Calculated properties

Compound, Symmetry, System, Method, Remark, Average DOS within approximately ±0.4 eV of the Fermi level [states/eV per atom]
Pd3CuZn2, P4/mmm, -, SCAN, -, 0.272
La₃InO₃ (lanthanum indium oxide), C2/m, -, HISS+SOC, doubtful, 0.144
intermetallic SrNiSn₂, P2₁/m, -, hybrid DFT (HSE06), -, 0.386
intermetallic Ba₂SrPd₄Sn₃, P4̄m2, "neutral Sn monovacancy (5-fold site), 30-site supercell", SG4, -, 0.610